Computed values

| Compound | Space group | System | Theory | Theoretical band gap [eV] |
|---|---|---|---|---|
| SnMg₂GeP₄ | I4̄ | - | hybrid DFT (HSE06) | 2.27 |
| CaCuTeF | P4/nmm | -0.75% biaxial strain in the (001) plane | DFT (LDA) | 1.46 |
| AlInPSb | P222₁ | - | GAM | 0.37 |
| AlB₄P₃As₂ | R3m | under 6 GPa pressure | vdW-DF2 | 0.72 |